Relaxed structures from a DFT study of W on Hf's site near the interface of amorphous HfO2 on monolayer WSe2

They can include metastable forms and reference structures, such as a clean host or a free molecule. Learned potentials proposed many of the starting structures, and made any amorphous part.

A periodic cell (H8Hf49O104Se32W17, net moment 2 μB), relaxed in HSE06+D3(BJ):
210
Lattice="13.1978 0 0 0 11.4296 0 0 0 20.1295" pbc="T T T"
Se 8.639 6.426 1.548
Se 2.011 0.678 1.638
Se 5.306 0.711 1.619
Se 8.656 0.689 1.562
Se 11.951 0.691 1.606
Se 0.383 3.538 1.6
Se 3.645 3.518 1.624
Se 6.969 3.539 1.552
Se 10.319 3.536 1.564
Se 2.013 6.412 1.615
Se 5.278 6.402 1.58
Se 11.95 6.403 1.578
Se 0.384 9.265 1.609
Se 3.635 9.299 1.629
Se 6.994 9.288 1.582
Se 10.305 9.275 1.585
W 5.332 2.62 3.25
W 8.646 2.601 3.198
W 3.651 5.438 3.246
W 6.982 5.457 3.183
W 10.288 5.45 3.204
W 5.317 8.334 3.21
W 8.642 8.324 3.214
W 11.931 8.3 3.245
W 7.001 11.191 3.226
W 10.289 11.175 3.242
W 2.01 2.582 3.282
W 11.93 2.594 3.255
W 0.365 5.446 3.251
W 2.023 8.314 3.274
W 0.374 11.158 3.287
W 3.671 11.176 3.29
Se 7.022 3.575 4.843
Se 5.333 6.414 4.822
Se 8.627 6.402 4.836
Se 2.02 0.682 4.946
Se 5.368 0.72 4.909
Se 8.641 0.716 4.879
Se 11.916 0.695 4.92
Se 3.665 3.545 4.909
Se 0.359 3.556 4.92
Se 10.264 3.562 4.874
Se 2.005 6.396 4.9
Se 11.906 6.395 4.897
Se 0.365 9.244 4.927
Se 3.694 9.254 4.919
Se 6.984 9.271 4.862
Se 10.276 9.263 4.891
H 5.851 6.638 7.044
H 2.86 5.656 7.179
O 5.474 3.417 7.277
H 8.512 7.048 7.321
H 0.404 0.322 7.546
O 3.571 6.06 7.684
O 0.168 10.825 7.701
O 0.979 2.056 7.769
O 10.979 2.515 7.809
O 6.177 6.287 7.881
O 8.434 7.725 8.002
Hf 5.972 1.714 8.112
O 2.843 9.372 8.197
O 4.052 0.935 8.29
O 7.981 1.333 8.46
O 13.114 5 8.505
O 1.075 7.64 8.54
Hf 12.713 3.118 8.612
Hf 5.026 4.702 8.734
O 11.97 8.603 8.914
O 10.709 6.356 9.046
O 6.049 11.134 8.973
Hf 2.427 1.866 9.091
O 3.208 3.78 9.149
Hf 3.027 7.507 9.09
Hf 0.697 9.623 9.105
Hf 9.944 2.023 9.338
Hf 10.05 8.217 9.322
O 5.047 8.502 9.266
Hf 4.104 10.447 9.318
Hf 6.849 7.479 9.47
O 8.782 3.73 9.63
Hf 12.78 6.659 9.566
O 5.835 2.895 9.716
O 9.887 11.251 9.711
O 2.134 11.373 9.812
O 8.164 9.197 9.873
Hf 7.825 11.225 9.891
O 11.839 1.328 10.173
O 0.879 2.909 10.221
O 6.51 5.487 10.186
O 4.114 6.066 10.21
O 11.306 3.608 10.331
Hf 9.951 5.159 10.618
O 1.666 6.204 10.609
O 2.306 8.995 10.609
O 8.842 7.021 10.743
O 13.097 10.548 10.909
Hf 7.306 3.321 11.043
Hf 2.387 4.332 11.004
O 8.343 1.426 11.105
O 3.209 2.092 11.118
O 13.175 7.993 11.193
O 10.537 8.985 11.221
Hf 11.219 11.123 11.274
O 11.603 6.051 11.401
O 4.284 10.723 11.379
O 6.414 7.855 11.555
O 7.029 10.468 11.711
Hf 12.677 2.621 11.781
Hf 5.246 6.101 11.909
Hf 1.743 10.938 11.851
O 8.868 4.318 12.135
Hf 1.792 7.709 12.131
Hf 8.507 8.741 12.062
Hf 4.387 1.248 12.431
O 6.287 1.914 12.359
O 0.909 4.171 12.389
O 3.787 4.692 12.378
O 6.357 4.463 12.525
O 3.894 7.836 12.504
O 0.758 1.192 12.647
O 11.24 1.264 12.619
W 5.443 9.387 12.643
Hf 11.762 7.631 12.657
O 9.358 10.636 12.882
Hf 7.652 0.523 13.148
O 1.401 9.437 13.169
O 11.787 3.691 13.3
O 2.945 0.162 13.373
O 0.478 7.007 13.548
O 9.78 8.054 13.525
O 5.595 11.247 13.607
O 7.198 8.927 13.698
O 11.986 9.457 13.735
O 8.595 2.233 13.809
Hf 7.853 4.204 13.945
O 3.674 2.462 13.981
Hf 0.029 5.007 14.107
O 7.995 6.204 14.118
O 5.253 6.276 14.087
Hf 10.568 2.377 14.213
O 11.451 6.183 14.157
Hf 4.279 4.337 14.416
Hf 1.853 1.515 14.46
O 2.712 5.595 14.584
O 4.887 8.988 14.599
O 0.638 3.076 14.832
Hf 10.304 9.953 14.766
O 7.635 0.029 15.139
O 10.491 0.557 15.112
O 6.232 3.835 15.075
Hf 6.631 7.525 15.062
Hf 0.389 9.341 15.127
O 9.607 4.247 15.152
Hf 9.761 6.475 15.169
Hf 3.536 7.293 15.23
O 1.191 11.241 15.455
Hf 5.595 10.761 15.583
O 2.208 8.673 15.772
O 10.193 8.303 15.989
O 11.46 2.593 16.102
O 13.144 5.134 16.119
O 11.945 10.163 16.169
O 7.939 6.909 16.444
O 5.206 7.153 16.419
O 2.259 2.077 16.478
O 4.208 3.981 16.53
O 13.144 7.857 16.645
O 6.026 1.145 16.707
O 6.629 9.428 16.653
O 3.989 11.093 16.829
O 8.087 2.864 16.909
Hf 0.202 3.204 16.899
Hf 11.38 0.563 17.049
Hf 8.214 0.781 17.025
O 9.544 10.648 16.993
Hf 6.155 3.383 17.075
O 10.14 5.828 17.117
O 2.975 6.571 17.052
Hf 10.07 3.722 17.266
Hf 1.899 0.145 17.412
O 0.041 1.171 17.589
Hf 12.408 6.168 17.815
Hf 1.721 7.989 17.811
O 9.93 1.648 17.933
Hf 10.607 8.989 17.855
O 6.44 5.143 18.017
Hf 3.17 3.12 18.079
O 11.88 4.133 18.131
Hf 4.715 6.454 18.213
Hf 8.126 6.422 18.307
O 1.372 9.926 18.276
O 1.38 3.754 18.371
Hf 5.018 0.516 18.461
O 7.269 0.042 18.622
Hf 6.961 9.42 18.616
O 5.178 2.59 18.675
O 8.794 8.408 18.66
O 3.067 1.137 18.798
O 11.348 7.51 18.82
O 11.533 10.636 18.756
O 8.969 4.58 18.944
O 0.797 6.612 18.854
O 6.424 7.469 18.933
O 3.608 8.04 18.963
H 12.444 10.505 19.046
O 3.59 4.966 19.144
H 2.677 5.289 19.242
H 4.085 8.876 19.191
O 5.176 10.102 19.213
H 8.442 4.005 19.506

A periodic cell (H8Hf49O104Se32W17, charge -1, net moment 1 μB), relaxed in HSE06+D3(BJ):
210
Lattice="13.1978 0 0 0 11.4296 0 0 0 20.1295" pbc="T T T"
Se 2.008 0.738 1.627
Se 8.652 0.749 1.57
Se 5.312 0.768 1.621
Se 11.943 0.754 1.609
Se 0.377 3.601 1.595
Se 3.649 3.584 1.615
Se 6.968 3.605 1.562
Se 10.312 3.599 1.57
Se 2.014 6.47 1.599
Se 5.289 6.467 1.584
Se 8.637 6.483 1.567
Se 11.944 6.464 1.582
Se 0.375 9.326 1.6
Se 3.64 9.349 1.614
Se 6.996 9.339 1.6
Se 10.295 9.331 1.594
W 8.643 2.663 3.208
W 0.369 5.51 3.247
W 3.652 5.505 3.241
W 6.977 5.518 3.201
W 10.289 5.509 3.214
W 5.313 8.39 3.22
W 8.643 8.381 3.233
W 11.929 8.363 3.248
W 6.999 11.248 3.235
W 10.287 11.233 3.248
W 2.008 2.644 3.27
W 5.329 2.678 3.251
W 11.929 2.657 3.257
W 2.018 8.373 3.259
W 0.372 11.218 3.28
W 3.667 11.233 3.276
Se 5.323 6.474 4.84
Se 2.018 0.744 4.935
Se 5.356 0.775 4.907
Se 8.641 0.775 4.886
Se 11.919 0.756 4.92
Se 0.365 3.618 4.915
Se 3.659 3.609 4.899
Se 7.012 3.63 4.856
Se 10.266 3.622 4.88
Se 2.009 6.464 4.896
Se 8.629 6.457 4.851
Se 11.914 6.456 4.9
Se 0.369 9.305 4.921
Se 3.678 9.317 4.91
Se 6.978 9.33 4.875
Se 10.281 9.324 4.902
H 5.627 6.799 7.151
H 8.591 7.12 7.236
O 5.429 3.357 7.297
H 2.668 5.275 7.337
H 0.25 0.213 7.629
O 3.403 5.795 7.674
O 0.842 2.025 7.798
O 10.913 2.608 7.786
O 0.029 10.712 7.773
O 5.929 6.411 7.98
O 8.438 7.734 7.963
Hf 5.861 1.624 8.121
O 3.931 0.866 8.265
O 3.924 8.834 8.264
O 7.866 1.186 8.354
O 13.173 5.039 8.376
O 1.036 7.756 8.474
Hf 12.628 3.189 8.636
Hf 4.962 4.626 8.763
O 11.857 8.569 8.87
O 10.68 6.322 9.016
Hf 2.902 7.337 9.04
O 5.928 11.033 9.026
Hf 2.296 1.815 9.098
Hf 9.743 1.87 9.135
O 3.217 3.63 9.267
Hf 0.405 9.599 9.326
Hf 9.984 8.201 9.383
Hf 3.956 10.459 9.364
Hf 12.72 6.63 9.51
Hf 7.033 7.249 9.53
O 8.862 3.65 9.625
O 9.776 11.105 9.616
O 5.806 2.785 9.726
O 1.972 11.241 9.664
Hf 7.729 11.089 9.913
O 8.069 9.066 9.963
O 6.496 5.332 10.125
O 11.495 1.447 10.178
O 0.865 2.887 10.236
O 3.974 5.951 10.217
O 11.602 3.868 10.383
O 2.398 8.964 10.376
Hf 10.019 5.108 10.646
O 1.528 6.24 10.569
O 8.766 6.866 10.648
O 5.543 8.075 10.629
O 8.313 1.35 11.013
Hf 7.286 3.365 11.025
Hf 2.374 4.452 11
O 13.142 8.168 11.035
O 12.95 10.756 10.973
O 3.029 1.621 11.126
O 10.47 8.991 11.24
O 11.608 6.199 11.345
O 4.336 10.707 11.334
Hf 11.017 11.211 11.325
Hf 12.646 2.738 11.821
O 7.061 10.433 11.77
Hf 1.685 11.247 11.835
Hf 5.221 6.237 11.985
O 8.934 4.245 12.115
Hf 1.728 7.918 12.068
O 3.847 4.585 12.332
Hf 8.505 8.749 12.273
W 5.397 9.213 12.346
O 6.313 1.996 12.357
O 0.944 4.217 12.396
Hf 4.428 1.19 12.472
O 6.457 4.555 12.486
O 0.755 1.325 12.746
O 11.287 1.34 12.652
O 6.817 7.581 12.664
O 3.67 7.655 12.65
Hf 11.782 7.68 12.685
O 9.439 10.728 12.851
O 1.306 9.624 13.019
Hf 7.643 0.563 13.127
O 2.949 0.139 13.407
O 11.88 3.738 13.392
O 9.866 7.718 13.36
O 0.534 7.1 13.463
O 5.638 11.319 13.578
O 8.684 2.215 13.778
O 11.872 9.446 13.842
Hf 7.85 4.124 13.933
O 3.686 2.423 13.977
O 5.192 6.151 14.106
Hf 0.22 5.081 14.178
O 11.625 6.19 14.225
Hf 10.634 2.398 14.274
O 8.082 6.034 14.251
O 8.09 9.109 14.33
Hf 4.217 4.323 14.409
O 5.159 8.951 14.38
Hf 1.892 1.523 14.529
O 2.611 5.555 14.541
O 0.733 3.121 14.897
Hf 6.794 7.579 14.866
Hf 10.052 9.979 14.85
O 6.196 3.71 15.003
Hf 3.598 7.319 15.043
O 7.658 0.156 15.125
Hf 0.317 9.384 15.14
O 10.537 0.556 15.151
O 9.698 4.181 15.186
Hf 9.861 6.421 15.159
Hf 5.624 10.791 15.522
O 1.169 11.267 15.496
O 2.23 8.683 15.6
O 10.311 8.258 15.963
O 11.542 2.575 16.169
O 0.053 5.144 16.193
O 5.295 7.298 16.266
O 11.965 10.158 16.312
O 8.005 7.03 16.404
O 2.301 2.084 16.53
O 4.214 3.998 16.527
O 0.008 7.857 16.596
O 6.046 1.152 16.698
O 6.627 9.618 16.741
O 4.009 11.105 16.785
O 8.109 2.876 16.897
O 3.068 6.591 16.893
O 9.507 10.61 16.945
Hf 8.214 0.791 17.041
Hf 0.254 3.212 16.959
Hf 6.17 3.372 17.014
Hf 11.42 0.566 17.078
O 10.165 5.827 17.143
Hf 10.101 3.717 17.29
Hf 1.925 0.148 17.446
O 0.076 1.165 17.668
Hf 1.812 7.975 17.682
Hf 12.473 6.185 17.831
Hf 10.656 8.992 17.825
O 9.934 1.641 17.939
O 6.491 5.173 17.875
Hf 4.806 6.496 18.021
Hf 3.227 3.141 18.117
O 11.918 4.161 18.166
Hf 8.169 6.461 18.216
O 1.475 9.882 18.24
Hf 5.054 0.505 18.431
O 1.426 3.722 18.459
Hf 7.006 9.457 18.643
O 7.297 0.1 18.681
O 5.226 2.595 18.657
O 8.844 8.423 18.671
O 3.119 1.131 18.821
O 0.909 6.619 18.788
O 11.447 7.561 18.825
O 11.414 10.682 18.831
O 8.966 4.596 18.936
O 6.459 7.489 18.874
O 3.673 8.03 18.86
O 3.682 5.038 19.07
H 4.129 8.863 19.129
H 2.784 5.389 19.198
H 12.29 10.575 19.215
O 5.209 10.126 19.256
H 8.38 4.03 19.446

A periodic cell (H8Hf49O104Se32W17, charge -2), relaxed in HSE06+D3(BJ):
210
Lattice="13.1978 0 0 0 11.4296 0 0 0 20.1295" pbc="T T T"
Se 2.001 0.728 1.631
Se 8.646 0.739 1.573
Se 11.938 0.746 1.611
Se 5.305 0.76 1.622
Se 0.37 3.593 1.596
Se 3.639 3.573 1.614
Se 6.963 3.595 1.561
Se 10.307 3.589 1.569
Se 2.006 6.464 1.601
Se 5.281 6.458 1.586
Se 8.632 6.474 1.565
Se 11.938 6.456 1.584
Se 0.367 9.319 1.602
Se 3.631 9.343 1.617
Se 6.99 9.331 1.6
Se 10.29 9.323 1.595
W 5.32 2.672 3.249
W 8.638 2.654 3.205
W 0.363 5.501 3.246
W 3.639 5.493 3.239
W 6.973 5.508 3.197
W 10.281 5.497 3.211
W 5.305 8.384 3.218
W 8.637 8.372 3.231
W 11.922 8.356 3.247
W 6.991 11.238 3.234
W 10.282 11.224 3.247
W 1.999 2.635 3.27
W 11.922 2.65 3.256
W 2.009 8.365 3.259
W 0.363 11.208 3.281
W 3.661 11.224 3.278
Se 7.007 3.622 4.85
Se 8.623 6.447 4.845
Se 5.315 6.464 4.831
Se 2.011 0.735 4.933
Se 11.912 0.749 4.918
Se 5.351 0.769 4.905
Se 8.634 0.766 4.881
Se 0.357 3.61 4.913
Se 3.651 3.6 4.895
Se 10.258 3.613 4.877
Se 11.906 6.447 4.895
Se 2.002 6.455 4.894
Se 0.361 9.296 4.92
Se 3.671 9.308 4.908
Se 6.972 9.32 4.871
Se 10.274 9.315 4.9
H 5.628 6.772 7.126
H 8.623 7.126 7.221
O 5.42 3.359 7.287
H 2.662 5.31 7.331
H 0.257 0.221 7.631
O 3.399 5.813 7.687
O 0.846 2.034 7.802
O 10.925 2.622 7.791
O 0.042 10.72 7.783
O 8.457 7.738 7.947
O 5.933 6.394 7.958
Hf 5.869 1.625 8.1
O 3.934 0.876 8.269
O 7.88 1.208 8.338
O 3.945 8.835 8.296
O 13.186 5.055 8.391
O 1.05 7.769 8.492
Hf 12.637 3.205 8.637
Hf 4.962 4.623 8.756
O 11.863 8.582 8.881
O 10.691 6.337 9.024
O 5.942 11.036 8.985
Hf 2.299 1.821 9.102
Hf 9.752 1.885 9.141
Hf 2.914 7.344 9.068
O 3.214 3.635 9.264
Hf 0.411 9.608 9.337
Hf 9.981 8.217 9.389
Hf 3.974 10.476 9.373
Hf 12.724 6.647 9.522
Hf 7.041 7.235 9.506
O 8.87 3.672 9.614
O 9.79 11.105 9.603
O 5.811 2.776 9.713
O 1.981 11.249 9.674
O 8.056 9.071 9.939
Hf 7.744 11.099 9.882
O 6.503 5.314 10.105
O 11.498 1.445 10.186
O 0.863 2.892 10.239
O 3.979 5.938 10.223
O 11.597 3.865 10.382
O 2.402 8.981 10.404
Hf 10.022 5.12 10.65
O 1.54 6.252 10.589
O 8.76 6.865 10.633
O 5.579 8.026 10.637
O 8.338 1.373 10.989
Hf 7.292 3.374 11.008
Hf 2.378 4.452 11.004
O 13.143 8.174 11.047
O 12.949 10.762 10.982
O 3.026 1.645 11.133
O 10.456 9.005 11.242
O 11.62 6.195 11.349
O 4.381 10.749 11.322
Hf 11.011 11.208 11.329
O 7.074 10.498 11.723
Hf 12.644 2.738 11.82
Hf 1.688 11.25 11.84
Hf 5.224 6.232 11.99
O 8.938 4.248 12.114
Hf 1.732 7.923 12.086
O 6.326 2.01 12.35
O 3.848 4.577 12.339
Hf 8.437 8.764 12.28
W 5.48 9.243 12.336
O 0.941 4.225 12.394
Hf 4.44 1.196 12.464
O 6.466 4.564 12.474
O 0.756 1.328 12.75
O 11.288 1.339 12.657
O 6.812 7.538 12.706
O 3.677 7.642 12.662
Hf 11.76 7.686 12.688
O 9.431 10.737 12.868
O 1.302 9.634 13.03
Hf 7.651 0.572 13.124
O 9.84 7.692 13.335
O 2.957 0.142 13.399
O 11.885 3.737 13.395
O 0.524 7.122 13.482
O 5.651 11.33 13.573
O 8.689 2.216 13.778
O 11.858 9.449 13.842
Hf 7.84 4.116 13.927
O 3.689 2.42 13.982
O 5.18 6.135 14.12
Hf 0.226 5.092 14.178
O 11.621 6.192 14.225
Hf 10.638 2.401 14.277
O 8.069 6.013 14.279
Hf 4.194 4.325 14.421
O 5.166 8.958 14.405
O 8.11 9.096 14.365
Hf 1.898 1.522 14.527
O 2.591 5.563 14.538
O 0.746 3.127 14.895
Hf 6.79 7.582 14.872
Hf 10.039 9.984 14.854
O 6.184 3.698 14.995
Hf 3.605 7.332 15.036
O 7.666 0.15 15.123
Hf 0.313 9.378 15.133
O 10.535 0.561 15.158
O 9.703 4.175 15.186
Hf 9.855 6.425 15.153
Hf 5.625 10.776 15.513
O 1.172 11.265 15.492
O 2.228 8.685 15.599
O 10.319 8.257 15.96
O 11.549 2.574 16.17
O 0.05 5.141 16.192
O 5.295 7.301 16.273
O 11.971 10.159 16.314
O 8.008 7.039 16.414
O 2.301 2.082 16.532
O 4.208 3.998 16.534
O 0.007 7.853 16.591
O 6.049 1.153 16.695
O 6.634 9.637 16.763
O 4.01 11.104 16.779
O 8.107 2.875 16.891
O 3.07 6.591 16.887
O 9.508 10.61 16.948
Hf 8.209 0.788 17.04
Hf 0.258 3.209 16.956
Hf 6.167 3.368 17.007
Hf 11.421 0.565 17.079
O 10.168 5.827 17.14
Hf 10.1 3.718 17.285
Hf 1.927 0.142 17.441
O 0.079 1.162 17.667
Hf 1.811 7.97 17.676
Hf 12.468 6.182 17.827
Hf 10.655 8.991 17.823
O 9.932 1.642 17.935
O 6.488 5.171 17.871
Hf 4.804 6.495 18.023
Hf 3.226 3.137 18.124
O 11.918 4.159 18.163
Hf 8.166 6.463 18.22
O 1.479 9.877 18.236
Hf 5.057 0.502 18.426
O 1.424 3.717 18.46
O 7.296 0.106 18.688
O 5.226 2.593 18.654
O 8.845 8.423 18.675
Hf 7.006 9.461 18.662
O 3.121 1.125 18.817
O 0.908 6.613 18.78
O 11.451 7.563 18.823
O 11.407 10.683 18.832
O 8.965 4.594 18.929
O 6.457 7.489 18.875
O 3.669 8.028 18.857
O 3.679 5.036 19.07
H 4.122 8.86 19.131
H 2.782 5.387 19.204
H 12.275 10.58 19.233
O 5.203 10.125 19.257
H 8.388 4.03 19.452

A periodic cell (H8Hf50O104Se32W16), relaxed in r2SCAN+rVV10:
210
Lattice="13.1978 0 0 0 11.4296 0 0 0 20.1295" pbc="T T T"
Se 2.004 0.683 1.634
Se 5.31 0.715 1.611
Se 8.655 0.689 1.566
Se 11.945 0.696 1.614
Se 0.378 3.543 1.602
Se 3.642 3.525 1.622
Se 6.97 3.547 1.555
Se 10.316 3.541 1.567
Se 2.014 6.411 1.607
Se 5.283 6.405 1.581
Se 8.634 6.429 1.555
Se 11.945 6.406 1.58
Se 0.372 9.269 1.599
Se 3.638 9.295 1.618
Se 6.991 9.287 1.587
Se 10.298 9.277 1.589
W 8.647 2.603 3.214
W 6.977 5.464 3.208
W 10.285 5.454 3.224
W 5.314 8.329 3.229
W 8.64 8.326 3.238
W 6.997 11.195 3.243
W 2.006 2.585 3.295
W 5.33 2.62 3.262
W 11.927 2.599 3.274
W 3.653 5.447 3.263
W 0.366 5.452 3.265
W 2.015 8.316 3.273
W 11.927 8.305 3.26
W 0.371 11.158 3.3
W 3.67 11.18 3.29
W 10.286 11.176 3.263
Se 5.362 0.722 4.94
Se 8.638 0.718 4.913
Se 3.664 3.549 4.936
Se 7.021 3.572 4.868
Se 10.262 3.566 4.906
Se 2.006 6.41 4.926
Se 5.329 6.413 4.877
Se 8.625 6.406 4.875
Se 11.908 6.4 4.928
Se 3.681 9.26 4.928
Se 6.977 9.275 4.896
Se 10.275 9.264 4.928
Se 2.021 0.68 4.969
Se 11.917 0.697 4.952
Se 0.358 3.562 4.951
Se 0.366 9.244 4.952
O 5.545 3.495 7.323
H 5.539 7.084 7.268
H 2.633 5.242 7.432
H 8.389 6.982 7.398
H 0.379 0.213 7.598
O 3.385 5.801 7.674
O 0.961 1.999 7.777
O 10.971 2.523 7.787
O 0.137 10.716 7.759
O 3.648 9 8.03
O 5.716 6.714 8.144
O 8.331 7.657 8.089
Hf 5.972 1.743 8.152
O 4.055 0.938 8.279
O 13.148 4.99 8.414
O 7.974 1.35 8.484
O 1.071 7.704 8.465
Hf 12.712 3.102 8.595
Hf 4.982 4.732 8.757
O 11.905 8.573 8.873
O 10.688 6.317 9.03
Hf 2.971 7.408 8.98
O 6.042 11.16 9.035
Hf 2.41 1.805 9.101
O 3.261 3.683 9.224
Hf 9.943 2.029 9.323
Hf 10.01 8.181 9.346
Hf 0.497 9.583 9.286
Hf 4.12 10.405 9.312
Hf 12.764 6.613 9.504
O 8.796 3.757 9.63
Hf 6.893 7.524 9.698
O 2.097 11.259 9.684
O 9.888 11.255 9.693
O 5.823 2.903 9.767
O 8.19 9.193 9.943
Hf 7.839 11.217 9.928
O 11.822 1.355 10.15
O 0.887 2.941 10.21
O 6.458 5.525 10.191
O 5.295 8.764 10.163
O 11.35 3.65 10.313
O 3.978 6.019 10.267
O 2.396 8.931 10.376
O 1.521 6.17 10.57
Hf 9.979 5.152 10.658
O 8.845 6.992 10.771
Hf 2.373 4.384 10.989
O 13.082 10.65 10.986
O 8.372 1.425 11.121
Hf 7.342 3.311 11.052
O 13.187 8.11 11.051
O 3.061 1.844 11.164
O 10.566 8.984 11.213
Hf 11.164 11.164 11.314
O 11.68 6.085 11.355
O 4.128 10.818 11.39
Hf 12.683 2.687 11.784
O 7.09 10.44 11.755
Hf 1.788 11.155 11.829
Hf 5.218 6.027 11.945
O 6.607 7.73 12.011
Hf 1.785 7.809 12.035
O 8.94 4.271 12.162
Hf 8.582 8.746 12.192
Hf 5.266 9.391 12.341
O 6.31 1.939 12.369
O 0.954 4.178 12.409
O 3.841 4.539 12.368
Hf 4.394 1.307 12.517
O 6.445 4.478 12.498
O 3.822 7.743 12.493
O 11.239 1.346 12.588
Hf 11.826 7.659 12.636
O 0.76 1.268 12.702
O 9.462 10.689 12.831
O 1.448 9.54 13.02
Hf 7.655 0.526 13.152
O 11.854 3.732 13.336
O 2.969 0.176 13.464
O 0.538 7.089 13.475
O 9.932 7.93 13.457
O 5.607 11.267 13.55
O 8.634 2.23 13.828
O 11.98 9.479 13.753
Hf 7.866 4.173 13.97
O 3.675 2.465 14.059
Hf 0.157 5.059 14.145
O 5.234 6.208 14.068
O 8.061 6.17 14.09
O 7.794 9.056 14.091
Hf 10.61 2.408 14.222
O 11.572 6.189 14.177
O 5.059 8.952 14.436
Hf 1.852 1.52 14.531
Hf 4.215 4.351 14.485
O 2.639 5.617 14.522
Hf 10.199 9.953 14.781
O 0.688 3.117 14.875
Hf 6.733 7.558 14.942
O 6.203 3.81 15.049
O 7.625 0.124 15.136
O 10.591 0.547 15.062
Hf 9.833 6.458 15.138
Hf 3.585 7.341 15.117
Hf 0.361 9.358 15.12
O 9.655 4.25 15.161
Hf 5.601 10.764 15.529
O 1.148 11.257 15.484
O 2.254 8.718 15.659
O 10.238 8.276 15.972
O 11.5 2.604 16.118
O 0.019 5.15 16.16
O 11.939 10.133 16.23
O 5.26 7.233 16.328
O 7.959 6.927 16.399
O 2.275 2.093 16.529
O 4.192 4.025 16.566
O 0.002 7.847 16.573
O 6.015 1.159 16.696
O 6.619 9.516 16.686
O 3.985 11.092 16.79
O 8.093 2.889 16.886
Hf 0.227 3.215 16.944
O 3.019 6.576 16.93
O 9.519 10.648 16.896
Hf 11.402 0.572 17.022
Hf 8.204 0.795 17.036
Hf 6.154 3.37 17.055
O 10.176 5.849 17.121
Hf 10.088 3.735 17.265
Hf 1.905 0.137 17.44
O 0.049 1.168 17.627
Hf 1.773 7.974 17.729
Hf 12.433 6.184 17.811
Hf 10.618 9.011 17.833
O 9.932 1.649 17.908
O 6.464 5.148 17.959
Hf 3.183 3.131 18.138
Hf 4.755 6.459 18.096
O 11.896 4.154 18.15
Hf 8.141 6.439 18.257
O 1.417 9.891 18.256
Hf 5.023 0.51 18.44
O 1.383 3.734 18.452
O 7.276 0.074 18.649
O 8.811 8.418 18.638
Hf 6.967 9.437 18.623
O 5.195 2.593 18.683
O 3.081 1.122 18.823
O 0.862 6.606 18.803
O 11.433 7.582 18.81
O 11.418 10.699 18.776
O 8.979 4.595 18.927
O 6.431 7.476 18.886
O 3.636 8.021 18.89
O 3.617 5.017 19.112
H 2.711 5.364 19.243
H 4.099 8.861 19.151
O 5.171 10.107 19.216
H 12.285 10.604 19.195
H 8.427 4.02 19.475
